When AlGeSe [R-3m, #166] is calculated with r2SCAN+rVV10, the ρ is 4.06 g/cm^3, the E_hull (compound itself excluded from the hull) is 40 meV per atom and the atomization energy per atom is 4.05 eV/atom.

When ordered In0.25Ga0.75BO3 [C2/c, #15] is calculated with r2SCAN+rVV10, the ρ is 5.00 g/cm^3, the E_hull (compound itself excluded from the hull) is 31 meV per atom and the atomization energy per atom is 5.91 eV/atom.

We ran r2SCAN+rVV10 on Cs3Pd4Sn2 [Fmm2, #42] and found that its ρ is 5.05 g/cm^3, its E_hull (compound itself excluded from the hull) is 42 meV per atom, its atomization energy per atom is 3.34 eV/atom and its density of states at the Fermi level is 0.55 per eV per atom.

We ran r2SCAN+rVV10 on NaTi5O4 [P63/mmc] and found that its ρ is 4.79 g/cm^3, its E_hull (compound itself excluded from the hull) is 111 meV per atom, its atomization energy per atom is 5.93 eV/atom and its density of states at the Fermi level is 0.67 per eV per atom.

When SrCo2Al9 [P6/mmm, #191] is calculated with DFT-r2SCAN, the ρ is 3.58 g/cm^3, the E_hull (compound itself excluded from the hull) is -53 meV per atom, the atomization energy per atom is 4.03 eV/atom and the density of states at the Fermi level is 0.13 per eV per atom. Measurements on it find a density of 3.49 g/cm³ (single crystal, measured density).

We ran r2SCAN+rVV10 on ordered AlGe0.75Si0.25SbO6 [Pmm2, #25] and found that its ρ is 5.84 g/cm^3, its E_hull (compound itself excluded from the hull) is 15 meV per atom and its atomization energy per atom is 5.41 eV/atom.

When Sr6Zn3Ga2Sn2Se16 [I2_13, #199] is calculated with r2SCAN+rVV10, the ρ is 4.98 g/cm^3, the E_hull (compound itself excluded from the hull) is 29 meV per atom and the atomization energy per atom is 3.87 eV/atom.

When V2CH2 [P-3m1, #164] is calculated with DFT-r2SCAN, the ρ is 5.27 g/cm^3, the E_hull (compound itself excluded from the hull) is 3 meV per atom, the atomization energy per atom is 4.77 eV/atom and the density of states at the Fermi level is 0.52 per eV per atom.